With RPBE, we obtain for Pt(111)-supported Rh3Ru with an intermediate ruthenium layer a d-band centre of -1.86 eV, a lowest exchange energy with the second layer of 0.36 eV and a height of OH above the scaling line of -0.16 eV.
Calculations on Rh/Ir(111) at 180 °C with an interlayer of Re and +1.5% strain on the slab with VASP (RPBE) yield a d-band centre of -1.90 eV, a lowest exchange energy with the second layer of 0.92 eV, a CO adsorption energy of -1.25 eV, a C-O stretch of atop CO of 2013 cm⁻¹ and a CO coverage of 0.25 ML.
With our DFT code (PBE), we obtain for a layer of Rh3Au on the (111) face of iridium (strain +2%, temperature 200 °C) a d-band centre of -1.82 eV, a lowest exchange energy with the second layer of 0.25 eV, a C-O stretch of atop CO of 2027 cm⁻¹, a desorption temperature of 537 K and a CO coverage of 0.50 ML.
Calculations on Pt/Rh(111) at 100 °C with VASP (RPBE) yield a d-band centre of -2.38 eV, a lowest exchange energy with the second layer of 0.28 eV, a M-CO stretch of atop CO of 481 cm⁻¹, a desorption temperature of 291 K and a CO coverage of 0.25 ML.